monolayer of WSe2, one impact of a neutral 25 eV Xe atom, incident along the normal, on a line that passes 0.51 Å from Se at the top and 1.48 Å from W 1.7 Å below the top, slab at 0 K by r2SCAN (remark: not checked against measurements; one trajectory, not a mean) → residual energy change ΔE (relaxed slab and departed species at rest minus unperturbed slab and free projectile) 6.63 eV
cubic diamond (C), point defect N_C, net spin 0 μB at charge +1 and 1 μB at charge 0 by HISS (remark: the carrier changes its orbital on the way; such barriers missed their lab check, and real ones can be far lower) → Marcus electron-capture barrier, q = +1 0.06 eV